Relaxed structures from a DFT study of these cases:
- a 2-atom Zn cluster on 4H-SiC(0001), with one H on each top Si atom
- a single Zn adatom on 4H-SiC(0001), with one H on each top Si atom
- a 3-atom Zn cluster on 4H-SiC(0001), with one H on each top Si atom
- a 4-atom Zn cluster on 4H-SiC(0001), with one H on each top Si atom
- a 5-atom Zn cluster on 4H-SiC(0001), with one H on each top Si atom
- a 6-atom Zn cluster on 4H-SiC(0001), with one H on each top Si atom

They can include metastable forms and reference structures, such as a clean host or a free molecule. Learned potentials proposed many of the starting structures, and made any amorphous part.

A slab (C48H24Si48Zn4), relaxed in r2SCAN+rVV10 with the first 36 atoms held:
124
Lattice="10.6518 0 0 -5.3259 9.2248 0 0 0 29.3" pbc="T T F"
H 0 0 2
H 5.326 0 2
H 2.663 1.537 2
H 7.989 1.537 2
H 0 3.075 2
H 5.326 3.075 2
H -2.663 4.612 2
H 2.663 4.612 2
H 0 6.15 2
H 5.326 6.15 2
H -2.663 7.687 2
H 2.663 7.687 2
C 0 0 3.098
C 5.326 0 3.098
C 2.663 1.537 3.098
C 7.989 1.537 3.098
C 0 3.075 3.098
C 5.326 3.075 3.098
C -2.663 4.612 3.098
C 2.663 4.612 3.098
C 0 6.15 3.098
C 5.326 6.15 3.098
C -2.663 7.687 3.098
C 2.663 7.687 3.098
Si 3.551 0 3.729
Si 8.876 0 3.729
Si 0.888 1.537 3.729
Si 6.214 1.537 3.729
Si -1.775 3.075 3.729
Si 3.551 3.075 3.729
Si 0.888 4.612 3.729
Si 6.214 4.612 3.729
Si -1.775 6.15 3.729
Si 3.551 6.15 3.729
Si -4.438 7.687 3.729
Si 0.888 7.687 3.729
C 3.551 -0.001 5.616
C 8.876 0 5.617
C 0.888 1.537 5.616
C 6.213 1.537 5.617
C -1.776 3.074 5.616
C 3.551 3.075 5.617
C 0.888 4.612 5.616
C 6.214 4.612 5.617
C -1.775 6.149 5.616
C 3.551 6.15 5.617
C -4.438 7.687 5.617
C 0.887 7.687 5.617
Si 2.663 1.536 6.244
Si 7.988 1.537 6.245
Si -0.001 3.074 6.244
Si 5.325 3.074 6.246
Si 2.663 4.611 6.245
Si 7.988 4.611 6.245
Si -0.001 6.149 6.245
Si 5.326 6.149 6.245
Si -2.663 7.686 6.245
Si 2.662 7.686 6.245
Si -0.001 9.224 6.245
Si 5.325 9.224 6.245
C 2.663 1.536 8.127
C 7.988 1.536 8.128
C -0.001 3.073 8.127
C 5.325 3.073 8.129
C 2.662 4.61 8.128
C 7.988 4.61 8.128
C -0.002 6.148 8.128
C 5.325 6.148 8.128
C -2.663 7.685 8.127
C 2.662 7.686 8.128
C -0.001 9.224 8.128
C 5.325 9.223 8.128
Si 4.437 1.535 8.765
Si 9.762 1.536 8.763
Si 1.773 3.071 8.761
Si 7.1 3.073 8.766
Si -0.889 4.61 8.764
Si 4.437 4.61 8.763
Si 1.773 6.147 8.762
Si 7.101 6.148 8.763
Si -0.889 7.685 8.764
Si 4.437 7.686 8.761
Si -3.551 9.223 8.762
Si 1.773 9.223 8.763
C 1.776 -0.001 10.653
C -0.889 1.538 10.654
C 4.437 1.537 10.657
C 1.773 3.072 10.651
C 7.1 3.073 10.658
C -0.889 4.61 10.654
C 4.437 4.612 10.656
C 1.774 6.148 10.653
C 7.101 6.149 10.654
C -0.888 7.686 10.654
C 4.438 7.687 10.654
C 1.775 9.223 10.656
Si 0.002 0.002 11.265
Si 2.662 1.537 11.273
Si 7.989 1.536 11.275
Si 0 3.075 11.273
Si 5.325 3.074 11.276
Si -2.663 4.611 11.274
Si 2.659 4.61 11.265
Si -0.002 6.149 11.272
Si 5.327 6.151 11.265
Si -2.663 7.688 11.272
Si 2.661 7.686 11.264
Si -0.001 9.224 11.274
H 2.658 1.537 12.763
H 7.991 1.53 12.765
H 0.002 3.075 12.763
H 5.321 3.08 12.767
H -2.664 4.617 12.765
H 2.658 4.613 12.76
H 0 6.15 12.763
H 5.326 6.158 12.764
H -2.666 7.685 12.763
H 2.662 7.683 12.764
H 0 9.22 12.764
H 5.323 9.221 12.76
Zn 3.854 5.596 14.983
Zn 4.213 8.162 14.974
Zn 6.531 6.53 15.268
Zn 1.551 7.233 15.277

A slab (C48H24Si48Zn4), relaxed in r2SCAN+rVV10 with the first 36 atoms held:
124
Lattice="10.6518 0 0 -5.3259 9.2248 0 0 0 29.3" pbc="T T F"
H 0 0 2
H 5.326 0 2
H 2.663 1.537 2
H 7.989 1.537 2
H 0 3.075 2
H 5.326 3.075 2
H -2.663 4.612 2
H 2.663 4.612 2
H 0 6.15 2
H 5.326 6.15 2
H -2.663 7.687 2
H 2.663 7.687 2
C 0 0 3.098
C 5.326 0 3.098
C 2.663 1.537 3.098
C 7.989 1.537 3.098
C 0 3.075 3.098
C 5.326 3.075 3.098
C -2.663 4.612 3.098
C 2.663 4.612 3.098
C 0 6.15 3.098
C 5.326 6.15 3.098
C -2.663 7.687 3.098
C 2.663 7.687 3.098
Si 3.551 0 3.729
Si 8.876 0 3.729
Si 0.888 1.537 3.729
Si 6.214 1.537 3.729
Si -1.775 3.075 3.729
Si 3.551 3.075 3.729
Si 0.888 4.612 3.729
Si 6.214 4.612 3.729
Si -1.775 6.15 3.729
Si 3.551 6.15 3.729
Si -4.438 7.687 3.729
Si 0.888 7.687 3.729
C 3.551 -0.001 5.617
C 8.877 -0.001 5.617
C 0.888 1.537 5.617
C 6.214 1.537 5.617
C -1.775 3.074 5.617
C 3.551 3.074 5.617
C 0.888 4.612 5.617
C 6.214 4.612 5.617
C -1.775 6.149 5.617
C 3.551 6.149 5.617
C -4.438 7.687 5.617
C 0.888 7.687 5.617
Si 2.663 1.536 6.245
Si 7.988 1.536 6.245
Si 0 3.074 6.245
Si 5.325 3.074 6.245
Si 2.663 4.611 6.245
Si 7.989 4.611 6.245
Si 0 6.148 6.245
Si 5.326 6.148 6.245
Si -2.663 7.686 6.245
Si 2.663 7.686 6.245
Si -0.001 9.223 6.245
Si 5.326 9.223 6.245
C 2.662 1.536 8.128
C 7.988 1.536 8.129
C -0.001 3.073 8.129
C 5.325 3.073 8.128
C 2.662 4.61 8.128
C 7.988 4.61 8.129
C 0 6.148 8.128
C 5.325 6.147 8.129
C -2.664 7.685 8.128
C 2.662 7.685 8.129
C -0.001 9.223 8.128
C 5.325 9.223 8.129
Si 4.437 1.535 8.762
Si 9.763 1.535 8.762
Si 1.775 3.072 8.763
Si 7.1 3.073 8.763
Si -0.889 4.61 8.764
Si 4.437 4.609 8.763
Si 1.774 6.147 8.763
Si 7.101 6.147 8.763
Si -0.888 7.684 8.762
Si 4.437 7.684 8.762
Si -3.551 9.222 8.762
Si 1.773 9.222 8.762
C 4.438 1.536 10.653
C 9.763 1.536 10.656
C 1.775 3.073 10.655
C 7.1 3.074 10.655
C -0.889 4.611 10.656
C 4.437 4.609 10.655
C 1.774 6.147 10.655
C 7.101 6.148 10.655
C -0.888 7.684 10.653
C 4.437 7.685 10.656
C -3.549 9.223 10.655
C 1.773 9.223 10.654
Si 2.665 1.537 11.272
Si 7.987 1.536 11.267
Si 0.001 3.075 11.27
Si 5.326 3.073 11.274
Si -2.663 4.611 11.274
Si 2.663 4.611 11.274
Si 0 6.149 11.274
Si 5.327 6.147 11.27
Si -2.661 7.685 11.272
Si 2.661 7.686 11.267
Si -5.325 9.223 11.261
Si -0.003 9.223 11.273
H 2.662 1.534 12.764
H 7.986 1.529 12.763
H -0.001 3.07 12.763
H 5.327 3.071 12.764
H 2.663 4.612 12.764
H 7.989 4.609 12.765
H 0.001 6.15 12.764
H 5.325 6.152 12.763
H -2.663 7.688 12.764
H 2.661 7.692 12.762
H -0.005 9.223 12.764
H 5.323 9.223 12.762
Zn 9.763 1.315 15.035
Zn 4.437 7.906 15.035
Zn 7.249 0.004 15.226
Zn -3.751 9.219 15.173

A slab (C48H24Si48Zn4), relaxed in r2SCAN+rVV10 with the first 36 atoms held:
124
Lattice="10.6518 0 0 -5.3259 9.2248 0 0 0 29.3" pbc="T T F"
H 0 0 2
H 5.326 0 2
H 2.663 1.537 2
H 7.989 1.537 2
H 0 3.075 2
H 5.326 3.075 2
H -2.663 4.612 2
H 2.663 4.612 2
H 0 6.15 2
H 5.326 6.15 2
H -2.663 7.687 2
H 2.663 7.687 2
C 0 0 3.098
C 5.326 0 3.098
C 2.663 1.537 3.098
C 7.989 1.537 3.098
C 0 3.075 3.098
C 5.326 3.075 3.098
C -2.663 4.612 3.098
C 2.663 4.612 3.098
C 0 6.15 3.098
C 5.326 6.15 3.098
C -2.663 7.687 3.098
C 2.663 7.687 3.098
Si 3.551 0 3.729
Si 8.876 0 3.729
Si 0.888 1.537 3.729
Si 6.214 1.537 3.729
Si -1.775 3.075 3.729
Si 3.551 3.075 3.729
Si 0.888 4.612 3.729
Si 6.214 4.612 3.729
Si -1.775 6.15 3.729
Si 3.551 6.15 3.729
Si -4.438 7.687 3.729
Si 0.888 7.687 3.729
C 3.551 -0.001 5.617
C 8.877 0 5.617
C 0.888 1.537 5.617
C 6.214 1.537 5.617
C -1.775 3.075 5.617
C 3.55 3.074 5.617
C 0.887 4.612 5.617
C 6.214 4.612 5.617
C -1.775 6.149 5.617
C 3.55 6.149 5.617
C -4.438 7.686 5.617
C 0.888 7.687 5.617
Si 2.663 1.535 6.245
Si 7.989 1.536 6.246
Si 0 3.073 6.246
Si 5.325 3.074 6.245
Si 2.662 4.611 6.245
Si 7.988 4.611 6.246
Si 0 6.149 6.246
Si 5.325 6.148 6.246
Si -2.664 7.686 6.245
Si 2.663 7.686 6.246
Si 0 9.223 6.245
Si 5.325 9.223 6.245
C 2.662 1.534 8.129
C 7.988 1.537 8.13
C -0.002 3.073 8.129
C 5.325 3.073 8.129
C 2.661 4.611 8.129
C 7.989 4.611 8.131
C -0.001 6.148 8.13
C 5.325 6.147 8.13
C -2.663 7.684 8.129
C 2.662 7.686 8.13
C 0 9.223 8.129
C 5.324 9.222 8.129
Si 4.437 1.535 8.762
Si 9.763 1.534 8.765
Si 1.774 3.072 8.762
Si 7.1 3.073 8.766
Si -0.889 4.61 8.766
Si 4.436 4.609 8.764
Si 1.774 6.148 8.765
Si 7.099 6.147 8.765
Si -0.888 7.685 8.765
Si 4.437 7.684 8.765
Si -3.552 9.22 8.762
Si 1.775 9.223 8.765
C 4.438 1.536 10.653
C 9.763 1.536 10.658
C 1.773 3.073 10.653
C 7.101 3.074 10.658
C -0.888 4.61 10.659
C 4.436 4.61 10.658
C 1.774 6.148 10.658
C 7.101 6.146 10.658
C -0.888 7.685 10.659
C 4.437 7.684 10.658
C -3.552 9.221 10.653
C 1.775 9.224 10.658
Si 5.325 0 11.273
Si 2.662 1.536 11.264
Si 7.989 1.537 11.276
Si 0 3.073 11.275
Si 5.325 3.073 11.272
Si -2.663 4.611 11.277
Si 2.661 4.609 11.273
Si 0 6.148 11.276
Si 5.326 6.148 11.274
Si -2.664 7.686 11.272
Si 2.662 7.686 11.275
Si -5.325 9.223 11.272
H 5.321 0.005 12.767
H 2.662 1.536 12.756
H 7.988 1.536 12.768
H 0.007 3.073 12.768
H 5.32 3.068 12.766
H -2.663 4.611 12.769
H 2.66 4.604 12.767
H 0 6.148 12.768
H 5.325 6.148 12.766
H -2.667 7.692 12.766
H 2.662 7.685 12.767
H -5.319 9.223 12.766
Zn 4.151 1.567 15.447
Zn 1.895 2.816 15.443
Zn 1.941 0.239 15.452
Zn 2.662 1.548 17.601

A slab (C48H24Si48Zn4), relaxed in r2SCAN+rVV10 with the first 36 atoms held:
124
Lattice="10.6518 0 0 -5.3259 9.2248 0 0 0 29.3" pbc="T T F"
H 0 0 2
H 5.326 0 2
H 2.663 1.537 2
H 7.989 1.537 2
H 0 3.075 2
H 5.326 3.075 2
H -2.663 4.612 2
H 2.663 4.612 2
H 0 6.15 2
H 5.326 6.15 2
H -2.663 7.687 2
H 2.663 7.687 2
C 0 0 3.098
C 5.326 0 3.098
C 2.663 1.537 3.098
C 7.989 1.537 3.098
C 0 3.075 3.098
C 5.326 3.075 3.098
C -2.663 4.612 3.098
C 2.663 4.612 3.098
C 0 6.15 3.098
C 5.326 6.15 3.098
C -2.663 7.687 3.098
C 2.663 7.687 3.098
Si 3.551 0 3.729
Si 8.876 0 3.729
Si 0.888 1.537 3.729
Si 6.214 1.537 3.729
Si -1.775 3.075 3.729
Si 3.551 3.075 3.729
Si 0.888 4.612 3.729
Si 6.214 4.612 3.729
Si -1.775 6.15 3.729
Si 3.551 6.15 3.729
Si -4.438 7.687 3.729
Si 0.888 7.687 3.729
C 3.552 0 5.617
C 8.877 0 5.617
C 0.888 1.537 5.617
C 6.214 1.537 5.617
C -1.775 3.074 5.617
C 3.551 3.075 5.617
C 0.887 4.612 5.617
C 6.214 4.612 5.617
C -1.775 6.149 5.617
C 3.551 6.15 5.617
C -4.438 7.687 5.617
C 0.888 7.687 5.617
Si 0 0 6.246
Si 5.327 0 6.246
Si 2.663 1.537 6.245
Si 7.989 1.537 6.246
Si 0 3.075 6.245
Si 5.326 3.075 6.245
Si -2.663 4.612 6.245
Si 2.663 4.612 6.245
Si 0 6.15 6.246
Si 5.327 6.15 6.245
Si -2.662 7.687 6.245
Si 2.663 7.687 6.246
C 0.001 0 8.13
C 5.327 -0.001 8.13
C 2.664 1.537 8.128
C 7.989 1.537 8.13
C 0 3.074 8.129
C 5.326 3.075 8.128
C -2.663 4.612 8.129
C 2.662 4.612 8.128
C 0 6.149 8.13
C 5.327 6.15 8.128
C -2.662 7.687 8.129
C 2.664 7.687 8.13
Si 1.777 0 8.764
Si 7.102 0 8.765
Si -0.887 1.538 8.765
Si 4.439 1.538 8.763
Si 1.775 3.074 8.764
Si 7.102 3.075 8.764
Si -0.888 4.611 8.765
Si 4.438 4.613 8.762
Si -3.55 6.15 8.764
Si 1.776 6.149 8.765
Si -0.887 7.687 8.765
Si 4.439 7.687 8.765
C 1.778 0 10.656
C 7.102 -0.001 10.658
C -0.887 1.538 10.658
C 4.439 1.539 10.654
C 1.775 3.074 10.654
C 7.101 3.075 10.655
C -0.888 4.611 10.656
C 4.438 4.614 10.652
C -3.548 6.15 10.655
C 1.775 6.149 10.658
C -0.888 7.687 10.657
C 4.441 7.688 10.658
Si 0.003 0.002 11.273
Si 5.325 0.001 11.269
Si 2.664 1.538 11.274
Si 7.989 1.539 11.272
Si 0.001 3.075 11.276
Si 5.326 3.078 11.268
Si -2.663 4.612 11.275
Si 2.664 4.609 11.272
Si -0.002 6.149 11.274
Si 5.329 6.148 11.273
Si -2.663 7.687 11.276
Si 2.665 7.686 11.268
H 5.329 0.007 12.765
H 2.669 1.539 12.765
H 7.978 1.535 12.767
H 0.002 3.076 12.767
H 5.326 3.073 12.763
H 2.66 4.614 12.764
H 7.987 4.609 12.766
H -0.001 6.147 12.766
H 5.327 6.151 12.764
H -2.663 7.689 12.767
H 2.663 7.688 12.77
H -5.322 9.222 12.765
Zn 1.764 8.978 14.983
Zn 1.97 6.357 15.072
Zn 4.141 7.857 15.066
Zn 5.42 1.825 15.273

A slab (C48H24Si48Zn4), relaxed in r2SCAN+rVV10 with the first 36 atoms held:
124
Lattice="10.6518 0 0 -5.3259 9.2248 0 0 0 29.3" pbc="T T F"
H 0 0 2
H 5.326 0 2
H 2.663 1.537 2
H 7.989 1.537 2
H 0 3.075 2
H 5.326 3.075 2
H -2.663 4.612 2
H 2.663 4.612 2
H 0 6.15 2
H 5.326 6.15 2
H -2.663 7.687 2
H 2.663 7.687 2
C 0 0 3.098
C 5.326 0 3.098
C 2.663 1.537 3.098
C 7.989 1.537 3.098
C 0 3.075 3.098
C 5.326 3.075 3.098
C -2.663 4.612 3.098
C 2.663 4.612 3.098
C 0 6.15 3.098
C 5.326 6.15 3.098
C -2.663 7.687 3.098
C 2.663 7.687 3.098
Si 3.551 0 3.729
Si 8.876 0 3.729
Si 0.888 1.537 3.729
Si 6.214 1.537 3.729
Si -1.775 3.075 3.729
Si 3.551 3.075 3.729
Si 0.888 4.612 3.729
Si 6.214 4.612 3.729
Si -1.775 6.15 3.729
Si 3.551 6.15 3.729
Si -4.438 7.687 3.729
Si 0.888 7.687 3.729
C 3.551 0 5.617
C 8.877 0 5.617
C 0.888 1.538 5.617
C 6.214 1.537 5.617
C -1.775 3.075 5.617
C 3.551 3.075 5.617
C 0.888 4.612 5.617
C 6.214 4.612 5.617
C -1.775 6.15 5.617
C 3.551 6.15 5.616
C -4.438 7.687 5.617
C 0.888 7.687 5.616
Si 0 0 6.245
Si 5.326 0 6.245
Si 2.663 1.537 6.245
Si 7.989 1.537 6.246
Si 0 3.075 6.246
Si 5.326 3.074 6.245
Si -2.663 4.612 6.246
Si 2.663 4.612 6.245
Si 0 6.15 6.245
Si 5.326 6.15 6.245
Si -2.663 7.687 6.246
Si 2.663 7.687 6.245
C 0.001 0 8.129
C 5.326 0 8.128
C 2.664 1.537 8.128
C 7.989 1.537 8.129
C 0 3.075 8.129
C 5.326 3.075 8.129
C -2.662 4.612 8.13
C 2.663 4.612 8.128
C 0 6.15 8.128
C 5.326 6.15 8.129
C -2.663 7.687 8.129
C 2.663 7.687 8.127
Si 1.776 0 8.764
Si 7.101 -0.001 8.763
Si -0.887 1.538 8.765
Si 4.438 1.537 8.764
Si 1.776 3.074 8.764
Si 7.101 3.074 8.765
Si -0.886 4.613 8.765
Si 4.438 4.612 8.763
Si -3.55 6.15 8.764
Si 1.776 6.15 8.762
Si -0.887 7.687 8.764
Si 4.438 7.688 8.763
C 1.776 0 10.656
C -0.886 1.538 10.657
C 4.439 1.536 10.656
C 1.775 3.075 10.654
C 7.101 3.074 10.659
C -0.886 4.613 10.658
C 4.438 4.612 10.656
C -3.55 6.15 10.657
C 1.777 6.15 10.652
C -0.887 7.687 10.656
C 4.438 7.689 10.654
C 1.775 9.223 10.653
Si 0.001 0 11.275
Si 2.663 1.538 11.273
Si 7.989 1.534 11.271
Si 0.002 3.075 11.277
Si 5.325 3.074 11.272
Si -2.662 4.612 11.268
Si 2.661 4.612 11.271
Si 0.004 6.152 11.273
Si 5.324 6.152 11.266
Si -2.662 7.689 11.275
Si 2.663 7.687 11.272
Si 0.001 9.224 11.275
H 2.663 1.539 12.764
H 7.986 1.529 12.763
H 0.003 3.077 12.768
H 5.324 3.079 12.766
H 2.662 4.615 12.763
H 7.985 4.614 12.77
H 0.009 6.154 12.765
H 5.326 6.151 12.763
H -2.665 7.688 12.765
H 2.663 7.686 12.763
H 0.002 9.224 12.765
H 5.326 9.221 12.766
Zn 6.34 4.89 14.968
Zn 8.277 3.123 15.053
Zn -1.817 5.697 15.072
Zn 3.832 5.761 15.247

A slab (C48H24Si48Zn4), relaxed in r2SCAN+rVV10 with the first 36 atoms held:
124
Lattice="10.6518 0 0 -5.3259 9.2248 0 0 0 29.3" pbc="T T F"
H 0 0 2
H 5.326 0 2
H 2.663 1.537 2
H 7.989 1.537 2
H 0 3.075 2
H 5.326 3.075 2
H -2.663 4.612 2
H 2.663 4.612 2
H 0 6.15 2
H 5.326 6.15 2
H -2.663 7.687 2
H 2.663 7.687 2
C 0 0 3.098
C 5.326 0 3.098
C 2.663 1.537 3.098
C 7.989 1.537 3.098
C 0 3.075 3.098
C 5.326 3.075 3.098
C -2.663 4.612 3.098
C 2.663 4.612 3.098
C 0 6.15 3.098
C 5.326 6.15 3.098
C -2.663 7.687 3.098
C 2.663 7.687 3.098
Si 3.551 0 3.729
Si 8.876 0 3.729
Si 0.888 1.537 3.729
Si 6.214 1.537 3.729
Si -1.775 3.075 3.729
Si 3.551 3.075 3.729
Si 0.888 4.612 3.729
Si 6.214 4.612 3.729
Si -1.775 6.15 3.729
Si 3.551 6.15 3.729
Si -4.438 7.687 3.729
Si 0.888 7.687 3.729
C 3.551 0 5.617
C 8.877 0 5.617
C 0.888 1.537 5.617
C 6.214 1.537 5.617
C -1.775 3.075 5.617
C 3.551 3.075 5.617
C 0.888 4.612 5.617
C 6.214 4.612 5.617
C -1.775 6.15 5.617
C 3.551 6.15 5.617
C -4.438 7.687 5.617
C 0.888 7.687 5.617
Si 0 0 6.245
Si 5.326 0 6.245
Si 2.663 1.537 6.245
Si 7.989 1.538 6.245
Si 0 3.075 6.246
Si 5.326 3.075 6.245
Si -2.663 4.612 6.246
Si 2.663 4.612 6.245
Si 0 6.149 6.245
Si 5.326 6.15 6.246
Si -2.663 7.687 6.245
Si 2.663 7.687 6.245
C 0 0 8.129
C 5.326 0 8.128
C 2.663 1.537 8.128
C 7.989 1.538 8.128
C 0 3.075 8.129
C 5.326 3.075 8.128
C -2.663 4.612 8.129
C 2.663 4.612 8.129
C 0 6.149 8.128
C 5.326 6.15 8.129
C -2.663 7.687 8.128
C 2.663 7.687 8.128
Si 1.775 0 8.763
Si 7.102 0 8.761
Si -0.887 1.537 8.764
Si 4.438 1.538 8.761
Si 1.775 3.075 8.764
Si 7.101 3.075 8.764
Si -0.887 4.612 8.764
Si 4.438 4.612 8.764
Si -3.551 6.15 8.764
Si 1.776 6.15 8.764
Si -0.888 7.686 8.761
Si 4.438 7.687 8.764
C 1.775 0 10.656
C 7.103 0 10.652
C -0.887 1.537 10.657
C 4.438 1.538 10.652
C 1.775 3.075 10.656
C 7.101 3.075 10.656
C -0.887 4.612 10.657
C 4.438 4.612 10.656
C -3.55 6.15 10.657
C 1.775 6.15 10.657
C -0.888 7.686 10.651
C 4.438 7.687 10.657
Si 0 0 11.274
Si 5.326 -0.001 11.263
Si 2.664 1.537 11.27
Si 7.988 1.537 11.272
Si 0 3.075 11.274
Si 5.326 3.074 11.271
Si -2.663 4.612 11.274
Si 2.663 4.612 11.273
Si 5.326 6.15 11.274
Si 0 6.151 11.272
Si -2.662 7.687 11.272
Si 2.662 7.688 11.272
H 0.001 0 12.764
H 2.669 1.537 12.763
H 7.984 1.532 12.764
H 0.001 3.075 12.764
H 5.323 3.069 12.763
H -2.663 4.612 12.764
H 2.664 4.611 12.764
H 5.326 6.149 12.764
H -0.003 6.157 12.764
H -2.656 7.688 12.764
H 2.659 7.693 12.764
H 0.001 9.223 12.753
Zn 4.416 1.363 15.371
Zn 6.705 0.173 15.492
Zn -0.801 8.013 15.505
Zn 5.159 0.217 17.611

A slab (C48H24Si48Zn4), relaxed in r2SCAN+rVV10 with the first 36 atoms held:
124
Lattice="10.6518 0 0 -5.3259 9.2248 0 0 0 29.3" pbc="T T F"
H 0 0 2
H 5.326 0 2
H 2.663 1.537 2
H 7.989 1.537 2
H 0 3.075 2
H 5.326 3.075 2
H -2.663 4.612 2
H 2.663 4.612 2
H 0 6.15 2
H 5.326 6.15 2
H -2.663 7.687 2
H 2.663 7.687 2
C 0 0 3.098
C 5.326 0 3.098
C 2.663 1.537 3.098
C 7.989 1.537 3.098
C 0 3.075 3.098
C 5.326 3.075 3.098
C -2.663 4.612 3.098
C 2.663 4.612 3.098
C 0 6.15 3.098
C 5.326 6.15 3.098
C -2.663 7.687 3.098
C 2.663 7.687 3.098
Si 3.551 0 3.729
Si 8.876 0 3.729
Si 0.888 1.537 3.729
Si 6.214 1.537 3.729
Si -1.775 3.075 3.729
Si 3.551 3.075 3.729
Si 0.888 4.612 3.729
Si 6.214 4.612 3.729
Si -1.775 6.15 3.729
Si 3.551 6.15 3.729
Si -4.438 7.687 3.729
Si 0.888 7.687 3.729
C 3.551 -0.001 5.617
C 8.877 0 5.617
C 0.888 1.537 5.617
C 6.214 1.537 5.617
C -1.776 3.074 5.617
C 3.551 3.074 5.617
C 0.887 4.612 5.617
C 6.214 4.612 5.617
C -1.776 6.149 5.617
C 3.551 6.149 5.617
C -4.438 7.687 5.617
C 0.888 7.687 5.617
Si 2.663 1.536 6.245
Si 7.988 1.536 6.245
Si -0.001 3.074 6.245
Si 5.326 3.073 6.245
Si 2.663 4.611 6.244
Si 7.988 4.611 6.245
Si -0.001 6.148 6.245
Si 5.326 6.149 6.245
Si -2.663 7.686 6.245
Si 2.663 7.686 6.245
Si 0 9.223 6.245
Si 5.325 9.223 6.245
C 2.662 1.535 8.128
C 7.988 1.535 8.128
C -0.001 3.073 8.128
C 5.325 3.072 8.128
C 2.662 4.61 8.128
C 7.988 4.61 8.128
C -0.001 6.148 8.128
C 5.325 6.148 8.128
C -2.664 7.685 8.128
C 2.662 7.686 8.128
C -0.001 9.223 8.128
C 5.325 9.223 8.128
Si 4.437 1.535 8.763
Si 9.763 1.535 8.763
Si 1.774 3.072 8.761
Si 7.1 3.072 8.763
Si -0.889 4.61 8.763
Si 4.438 4.61 8.761
Si 1.774 6.148 8.761
Si 7.1 6.147 8.763
Si -0.889 7.685 8.763
Si 4.437 7.685 8.763
Si -3.552 9.222 8.763
Si 1.774 9.222 8.763
C 4.438 1.536 10.655
C 9.764 1.536 10.655
C 1.774 3.072 10.653
C 7.101 3.073 10.655
C -0.888 4.611 10.655
C 4.439 4.611 10.653
C 1.774 6.149 10.653
C 7.101 6.148 10.655
C -0.888 7.685 10.655
C 4.438 7.686 10.655
C -3.551 9.223 10.655
C 1.775 9.223 10.655
Si 2.662 1.537 11.271
Si 7.989 1.536 11.271
Si 0 3.074 11.271
Si 5.325 3.074 11.27
Si 2.663 4.611 11.264
Si 7.988 4.611 11.272
Si 0 6.149 11.27
Si 5.325 6.148 11.27
Si -2.663 7.686 11.271
Si 2.662 7.686 11.27
Si -5.326 9.224 11.272
Si 0 9.223 11.272
H 0 0 12.762
H 2.662 1.538 12.762
H 7.988 1.536 12.762
H 0.002 3.074 12.762
H 5.324 3.075 12.762
H 2.662 4.611 12.753
H 7.987 4.611 12.762
H 0.002 6.148 12.762
H 5.324 6.147 12.762
H -2.663 7.686 12.762
H 2.662 7.684 12.762
H 0 9.222 12.762
Zn 1.936 3.331 15.506
Zn 4.165 4.631 15.481
Zn 1.925 5.91 15.492
Zn 2.694 4.637 17.647

A slab (C48H24Si48Zn4), relaxed in PBEsol with the first 36 atoms held:
124
Lattice="10.6518 0 0 -5.3259 9.2248 0 0 0 29.3" pbc="T T F"
H 0 0 2
H 5.326 0 2
H 2.663 1.537 2
H 7.989 1.537 2
H 0 3.075 2
H 5.326 3.075 2
H -2.663 4.612 2
H 2.663 4.612 2
H 0 6.15 2
H 5.326 6.15 2
H -2.663 7.687 2
H 2.663 7.687 2
C 0 0 3.098
C 5.326 0 3.098
C 2.663 1.537 3.098
C 7.989 1.537 3.098
C 0 3.075 3.098
C 5.326 3.075 3.098
C -2.663 4.612 3.098
C 2.663 4.612 3.098
C 0 6.15 3.098
C 5.326 6.15 3.098
C -2.663 7.687 3.098
C 2.663 7.687 3.098
Si 3.551 0 3.729
Si 8.876 0 3.729
Si 0.888 1.537 3.729
Si 6.214 1.537 3.729
Si -1.775 3.075 3.729
Si 3.551 3.075 3.729
Si 0.888 4.612 3.729
Si 6.214 4.612 3.729
Si -1.775 6.15 3.729
Si 3.551 6.15 3.729
Si -4.438 7.687 3.729
Si 0.888 7.687 3.729
C 3.551 0 5.617
C 8.877 0 5.618
C 0.888 1.537 5.617
C 6.214 1.537 5.617
C -1.775 3.075 5.617
C 3.551 3.075 5.617
C 0.888 4.612 5.618
C 6.214 4.612 5.617
C -1.775 6.15 5.618
C 3.551 6.15 5.617
C -4.438 7.687 5.618
C 0.888 7.687 5.617
Si 0.001 0 6.247
Si 5.326 0 6.246
Si 2.663 1.537 6.246
Si 7.989 1.537 6.247
Si 0 3.075 6.247
Si 5.326 3.075 6.246
Si -2.663 4.612 6.247
Si 2.663 4.612 6.247
Si 0 6.149 6.247
Si 5.326 6.15 6.247
Si -2.663 7.687 6.247
Si 2.663 7.687 6.246
C 0.001 0 8.133
C 5.326 0 8.132
C 2.663 1.538 8.131
C 7.989 1.537 8.132
C 0 3.075 8.132
C 5.326 3.075 8.131
C -2.663 4.612 8.131
C 2.663 4.612 8.132
C 0 6.15 8.133
C 5.327 6.15 8.132
C -2.663 7.687 8.132
C 2.664 7.687 8.131
Si 1.777 0 8.767
Si 7.102 -0.001 8.764
Si -0.888 1.538 8.768
Si 4.438 1.538 8.765
Si 1.775 3.074 8.767
Si 7.101 3.075 8.766
Si -0.888 4.612 8.767
Si 4.439 4.613 8.766
Si -3.55 6.15 8.767
Si 1.775 6.149 8.766
Si -0.887 7.687 8.767
Si 4.439 7.687 8.766
C 1.778 0 10.66
C 7.102 0 10.659
C -0.888 1.538 10.664
C 4.438 1.54 10.657
C 1.775 3.073 10.659
C 7.101 3.076 10.66
C -0.888 4.611 10.66
C 4.438 4.615 10.66
C -3.549 6.15 10.659
C 1.775 6.148 10.66
C -0.887 7.687 10.662
C 4.441 7.688 10.66
Si 0.003 0.001 11.277
Si 5.325 0.002 11.271
Si 2.664 1.538 11.278
Si 7.988 1.539 11.277
Si 0 3.075 11.279
Si 5.326 3.077 11.273
Si -2.663 4.613 11.278
Si 2.662 4.61 11.277
Si -0.001 6.148 11.277
Si 5.329 6.15 11.278
Si -2.663 7.687 11.279
Si 2.664 7.686 11.268
H 5.341 0.009 12.783
H 2.673 1.542 12.783
H 7.973 1.524 12.786
H 0.002 3.077 12.782
H 5.322 3.065 12.785
H 2.654 4.618 12.785
H 7.988 4.612 12.781
H 0.009 6.143 12.784
H 5.325 6.164 12.785
H -2.666 7.684 12.782
H 2.661 7.692 12.792
H 5.326 9.212 12.785
Zn 1.733 8.992 14.811
Zn 1.961 6.375 14.885
Zn 4.12 7.893 14.888
Zn 5.203 1.668 15.055
